Calculated properties

AlCs2FH4 [P4/mmm, #123] | r²SCAN | C33 67.48 GPa | C44 17.87 GPa | excess enthalpy over a mechanical mixture of P4/mmm Cs2AlF5 and P4/mmm Cs2AlH5 19.73 meV per atom | Poisson's ratio (Voigt–Reuss–Hill average) 0.231 | polycrystalline P-wave velocity 3.561 km s⁻¹ | transverse sound velocity v_t of the polycrystalline aggregate 2.107 km s⁻¹
Sn3SrTi [P63/mmc, #194] | GGA-PBEsol | C33 91.81 GPa | C44 29.64 GPa | Poisson's ratio (Voigt–Reuss–Hill average) 0.306 | polycrystalline P-wave velocity 3.945 km s⁻¹ | transverse sound velocity v_t of the polycrystalline aggregate 2.087 km s⁻¹ | elastic Debye temperature θ_D 235.5 K
Se2Y3 [R-3c, #167] | GGA-PBEsol | C33 106.9 GPa | C44 20.55 GPa | Poisson's ratio (Voigt–Reuss–Hill average) 0.371 | polycrystalline P-wave velocity 4.276 km s⁻¹ | transverse sound velocity v_t of the polycrystalline aggregate 1.935 km s⁻¹ | elastic Debye temperature θ_D 218.4 K
Rh4SbZn3 [I4/mmm, #139] | GGA-PBEsol | C33 292.5 GPa | C44 99.45 GPa | Poisson's ratio (Voigt–Reuss–Hill average) 0.312 | polycrystalline P-wave velocity 5.368 km s⁻¹ | transverse sound velocity v_t of the polycrystalline aggregate 2.804 km s⁻¹ | elastic Debye temperature θ_D 388.0 K
Ga2GeRh2 [P-3m1, #164] | GGA-PBEsol | C33 231.7 GPa | C44 48.51 GPa | Poisson's ratio (Voigt–Reuss–Hill average) 0.364 | polycrystalline P-wave velocity 4.955 km s⁻¹ | transverse sound velocity v_t of the polycrystalline aggregate 2.293 km s⁻¹ | elastic Debye temperature θ_D 309.2 K
CuGaN2Ti4 [P-6m2, #187] | GGA-PBEsol | C33 285.9 GPa | C44 36.00 GPa | Poisson's ratio (Voigt–Reuss–Hill average) 0.326 | polycrystalline P-wave velocity 6.627 km s⁻¹ | transverse sound velocity v_t of the polycrystalline aggregate 3.366 km s⁻¹ | elastic Debye temperature θ_D 485.1 K
Ag2HfZr [P4mm, #99] | GGA-PBEsol | C33 168.4 GPa | C44 81.90 GPa | Poisson's ratio (Voigt–Reuss–Hill average) 0.307
C2HfNTi2 [I4mm, #107] | GGA-PBEsol | C33 595.4 GPa | C44 189.7 GPa | Poisson's ratio (Voigt–Reuss–Hill average) 0.194 | polycrystalline P-wave velocity 8.086 km s⁻¹ | transverse sound velocity v_t of the polycrystalline aggregate 4.983 km s⁻¹ | elastic Debye temperature θ_D 746.2 K
Mn2W [P63/mmc, #194] | GGA-PBEsol | C33 526.4 GPa | C44 126.8 GPa | Poisson's ratio (Voigt–Reuss–Hill average) 0.319
Cs2TcBr4I2 [I4/mmm] | GGA-PBEsol | C33 15.90 GPa | C44 9.01 GPa | Poisson's ratio (Voigt–Reuss–Hill average) 0.299 | polycrystalline P-wave velocity 2.058 km s⁻¹ | transverse sound velocity v_t of the polycrystalline aggregate 1.102 km s⁻¹ | elastic Debye temperature θ_D 112.8 K
InZr3 [P63/mmc, #194] | GGA-PBEsol | C33 194.4 GPa | C44 39.43 GPa | Poisson's ratio (Voigt–Reuss–Hill average) 0.319 | polycrystalline P-wave velocity 4.667 km s⁻¹ | transverse sound velocity v_t of the polycrystalline aggregate 2.408 km s⁻¹ | elastic Debye temperature θ_D 288.0 K
I4LiMnNa [I-4, #82] | HSE06 | C33 8.60 GPa | C44 3.94 GPa | largest on-site spin moment 4.641 Bohr magnetons | Poisson's ratio (Voigt–Reuss–Hill average) 0.330 | polycrystalline P-wave velocity 1.740 km s⁻¹ | transverse sound velocity v_t of the polycrystalline aggregate 0.876 km s⁻¹
GaRh2Sc4 [R-3m, #166] | GGA-PBEsol | C33 146.6 GPa | C44 44.14 GPa | Poisson's ratio (Voigt–Reuss–Hill average) 0.375 | polycrystalline P-wave velocity 5.008 km s⁻¹ | transverse sound velocity v_t of the polycrystalline aggregate 2.243 km s⁻¹ | elastic Debye temperature θ_D 284.1 K
Al6CoGa2 [P-62m, #189] | GGA-PBEsol | C33 109.6 GPa | C44 44.99 GPa | Poisson's ratio (Voigt–Reuss–Hill average) 0.274 | polycrystalline P-wave velocity 5.976 km s⁻¹ | transverse sound velocity v_t of the polycrystalline aggregate 3.336 km s⁻¹ | elastic Debye temperature θ_D 442.8 K
AgPt6Zr [P4/mmm, #123] | HSE06 | C33 295.7 GPa | C44 89.01 GPa | Poisson's ratio (Voigt–Reuss–Hill average) 0.350
MgYGe [I4/mmm] | GGA-PBEsol | C33 161.1 GPa | C44 45.95 GPa | Poisson's ratio (Voigt–Reuss–Hill average) 0.195 | polycrystalline P-wave velocity 5.489 km s⁻¹ | transverse sound velocity v_t of the polycrystalline aggregate 3.377 km s⁻¹ | elastic Debye temperature θ_D 398.1 K